According to transition-state theory with Eckart tunneling on r2SCAN-D4//ωB97X-D3(BJ), the gas-phase reaction GeHI3 + HI → GeI4 + H2 (remark: the same calculation in ωB97M-V missed its lab check on rates) has a log10 of the rate constant in cm³ molecule⁻¹ s⁻¹ (100 °C, high-pressure limit) of -34.9, a log10 of the rate constant in cm³ molecule⁻¹ s⁻¹ (200 °C, high-pressure limit) of -30.4, a log10 of the rate constant in cm³ molecule⁻¹ s⁻¹ (300 °C, high-pressure limit) of -27.4 and a log10 of the rate constant in cm³ molecule⁻¹ s⁻¹ (400 °C, high-pressure limit) of -25.3.